Computed values

With GGA-PBEsol, we obtain for SnIn in No. 12 a ⟨d⟩ from the Sn site to its 10 NNs of 3.322 Å.